formula & symmetry & system & method & mean bond length at the Au site for 13-fold coordination [angstrom] \\
\hline
PdAgAuSe & #38 & 1 + 1 superlattice & r2SCAN meta-GGA & 3.109 \\